diamond-cubic Ge [No. 227], Mg substitutional, at the measured lattice, charge -1, spin 1/2, about Cs symmetry, nucleus: Ge with 4 Ge at 2.44 to 2.46 Å, 6.32 Å from the atom with the most spin, mean of 2 alike by HSE06 (remark: not fully relaxed; probably depends on the cell's size; sensitive to the k-mesh; the isotropic part lacks core polarization) → principal HFCC A(⁷³Ge), smallest in magnitude 0.45 MHz, intermediate-magnitude principal value of the ⁷³Ge hyperfine tensor 0.54 MHz, ⁷³Ge A-tensor eigenvalue of largest magnitude -4.03 MHz